LaₓBi₁₋ₓScO₃ (x = 0.5)–BiInO₃ heterointerface grown on La₀.₅Bi₀.₅ScO₃(001) / a dielectric-dependent hybrid + SOC / VBO (La₀.₅Bi₀.₅ScO₃ relative to BiInO₃) -0.102 eV / computed E_g(La₀.₅Bi₀.₅ScO₃) 3.841 eV / computed E_g(BiInO₃) 3.520 eV
β-(InₓGa₁₋ₓ)₂O₃ (x = 0.125)–β-(AlₓIn₁₋ₓ)₂O₃ (x = 0.75) heterointerface grown on β-Ga₂O₃(001) / a dielectric-dependent hybrid + SOC (remark: this method failed a lab check: barrier for holes) / VBO (β-In₀.₂₅Ga₁.₇₅O₃ relative to β-Al₁.₅In₀.₅O₃) 0.294 eV
AlP₁₋ₓSbₓ (x = 0.125)–Cd₀.₁₂₅Mg₀.₈₇₅S₀.₈₇₅Te₀.₁₂₅ heterointerface grown on Ge(110) / HSE06 + SOC / VBO (AlP₀.₈₇₅Sb₀.₁₂₅ relative to Cd₀.₁₂₅Mg₀.₈₇₅S₀.₈₇₅Te₀.₁₂₅) 1.274 eV / computed E_g(AlP₀.₈₇₅Sb₀.₁₂₅) 1.684 eV / computed E_g(Cd₀.₁₂₅Mg₀.₈₇₅S₀.₈₇₅Te₀.₁₂₅) 3.190 eV
AlAs₁₋ₓSbₓ (x = 0.1875)–Cd₀.₁₈₇₅Mg₀.₈₁₂₅S₀.₉₃₇₅Te₀.₀₆₂₅ heterointerface grown on Ge(110) / HSE06 + SOC / VBO (AlAs₀.₈₁₂₅Sb₀.₁₈₇₅ relative to Cd₀.₁₈₇₅Mg₀.₈₁₂₅S₀.₉₃₇₅Te₀.₀₆₂₅) 1.776 eV / computed E_g(AlAs₀.₈₁₂₅Sb₀.₁₈₇₅) 1.399 eV / computed E_g(Cd₀.₁₈₇₅Mg₀.₈₁₂₅S₀.₉₃₇₅Te₀.₀₆₂₅) 3.190 eV
Zn₀.₁₂₅Cd₀.₈₇₅Se₀.₈₇₅Te₀.₁₂₅–In₀.₁₈₇₅Al₀.₈₁₂₅P₀.₀₆₂₅Sb₀.₉₃₇₅ heterointerface grown on GaSb(110) / HSE06 + SOC / VBO (Zn₀.₁₂₅Cd₀.₈₇₅Se₀.₈₇₅Te₀.₁₂₅ relative to In₀.₁₈₇₅Al₀.₈₁₂₅P₀.₀₆₂₅Sb₀.₉₃₇₅) -1.064 eV / computed E_g(Zn₀.₁₂₅Cd₀.₈₇₅Se₀.₈₇₅Te₀.₁₂₅) 1.289 eV / computed E_g(In₀.₁₈₇₅Al₀.₈₁₂₅P₀.₀₆₂₅Sb₀.₉₃₇₅) 1.274 eV
NaNbO₃–KTaO₃ heterointerface grown on SrTiO₃(001) / a dielectric-dependent hybrid + SOC / VBO (NaNbO₃ relative to KTaO₃) 0.098 eV / computed E_g(NaNbO₃) 3.481 eV / computed E_g(KTaO₃) 3.854 eV
GaAs–ZnₓMg₁₋ₓSe (x = 0.625) heterointerface grown on GaAs(110) / HSE06 + SOC / VBO (GaAs relative to Zn₀.₆₂₅Mg₀.₃₇₅Se) 1.226 eV / computed E_g(GaAs) 1.304 eV / computed E_g(Zn₀.₆₂₅Mg₀.₃₇₅Se) 2.685 eV
La0.5Bi0.5Al0.25Sc0.75O3/PbTiO3 on PbTiO3(001) / a dielectric-dependent hybrid + SOC / VBO (La₀.₅Bi₀.₅Al₀.₂₅Sc₀.₇₅O₃ relative to PbTiO₃) -0.147 eV / computed E_g(La₀.₅Bi₀.₅Al₀.₂₅Sc₀.₇₅O₃) 3.676 eV / computed E_g(PbTiO₃) 2.467 eV
In₀.₀₆₂₅Al₀.₁₂₅Ga₀.₈₁₂₅N–AlN heterointerface grown on GaN(0001) / HSE06 + SOC (remark: this method failed a lab check: barrier for holes) / VBO (In₀.₀₆₂₅Al₀.₁₂₅Ga₀.₈₁₂₅N relative to AlN) 0.512 eV
SrₓCa₁₋ₓSnO₃ (x = 0.5)–KNbO₃ heterointerface grown on GdScO₃(001) / a dielectric-dependent hybrid + SOC / VBO (Sr₀.₅Ca₀.₅SnO₃ relative to KNbO₃) -0.679 eV / computed E_g(Sr₀.₅Ca₀.₅SnO₃) 4.788 eV / computed E_g(KNbO₃) 2.932 eV
β-Al₀.₇₅In₀.₅Ga₀.₇₅O₃–β-Al₁.₂₅In₀.₂₅Ga₀.₅O₃ heterointerface grown on β-Ga₂O₃(2̄01) / a dielectric-dependent hybrid + SOC (remark: this method failed a lab check: barrier for holes) / VBO (β-Al₀.₇₅In₀.₅Ga₀.₇₅O₃ relative to β-Al₁.₂₅In₀.₂₅Ga₀.₅O₃) 0.439 eV
AlAs₁₋ₓSbₓ (x = 0.3125)–MgSe heterointerface grown on InP(110) / HSE06 + SOC / VBO (AlAs₀.₆₈₇₅Sb₀.₃₁₂₅ relative to MgSe) 2.016 eV / computed E_g(AlAs₀.₆₈₇₅Sb₀.₃₁₂₅) 1.586 eV / computed E_g(MgSe) 3.533 eV
Sr0.5Pb0.5Sn0.75Ti0.25O3/KTaO3 on KTaO3(001) / a dielectric-dependent hybrid + SOC / VBO (Sr₀.₅Pb₀.₅Sn₀.₇₅Ti₀.₂₅O₃ relative to KTaO₃) 0.855 eV / computed E_g(Sr₀.₅Pb₀.₅Sn₀.₇₅Ti₀.₂₅O₃) 3.971 eV / computed E_g(KTaO₃) 3.775 eV
Mg₀.₃₇₅Cd₀.₁₈₇₅Zn₀.₄₃₇₅O–ZnO heterointerface grown on ZnO(101̄0) / HSE06 + SOC (remark: this method failed a lab check: barrier for holes) / VBO (Mg₀.₃₇₅Cd₀.₁₈₇₅Zn₀.₄₃₇₅O relative to ZnO) -0.188 eV
SrTiO₃–Ca₀.₅Pb₀.₅Sn₀.₅Ti₀.₅O₃ heterointerface grown on Ca₀.₅Pb₀.₅Sn₀.₅Ti₀.₅O₃(001) / a dielectric-dependent hybrid + SOC / VBO (SrTiO₃ relative to Ca₀.₅Pb₀.₅Sn₀.₅Ti₀.₅O₃) -0.861 eV / computed E_g(SrTiO₃) 3.418 eV / computed E_g(Ca₀.₅Pb₀.₅Sn₀.₅Ti₀.₅O₃) 3.414 eV
LaAlₓY₁₋ₓO₃ (x = 0.25)–BaSnO₃ heterointerface grown on LaAl₀.₂₅Y₀.₇₅O₃(001) / a dielectric-dependent hybrid + SOC / VBO (LaAl₀.₂₅Y₀.₇₅O₃ relative to BaSnO₃) 0.434 eV / computed E_g(LaAl₀.₂₅Y₀.₇₅O₃) 6.581 eV / computed E_g(BaSnO₃) 3.034 eV